[optB86b-vdW on r²SCAN geometries] NbC (Fm-3m), Ge on C's site (remark: not checked against measurements): solution energy (against bulk Ge and diamond) = 3.57 eV
[DFT (r2SCAN)] TaN (P-6m2), interstitial Ir (remark: not checked against measurements; it pushes an atom of N off its site): solution energy (against bulk Ir) = 12.49 eV
[PBEsol on r²SCAN geometries] osmium (Os) (P6_3/mmc), substitutional Ca dopant (remark: not checked against measurements): solution energy (against bulk Ca) = 3.32 eV
[PBEsol on r²SCAN geometries] zirconium disilicide (ZrSi2) (Cmcm), Pd-for-Zr substitution (remark: not checked against measurements): solution energy (against bulk Pd and bulk Zr) = 2.65 eV